First-principles data

At the PBEsol level, Co9Cu5 in P3m1 (-2.4% biaxial strain in the (0001) plane) shows a strain normal to the (0001) plane of 1.566 %.

At the PBEsol level, 4H diamond (C) in P63/mmc shows a computed smallest direct gap of 5.262 eV. Experimentally, C (diamond, Fd-3m) has a smallest direct gap of 7.3 eV.

At the PBE+D3(BJ) level, BrF₃ in #36 (-0.5% isotropic strain within the (001) plane) shows a hole mass (harmonic mean over directions) of 2.041 m_e.

According to rev-vdW-DF2, NaFeO₂ in #166 (ferromagnetic order) (remark: doubtful) has a density of states within about 0.4 eV of the Fermi level of 0.595 states/eV per atom and a spin polarisation near the Fermi level of -97.09 %.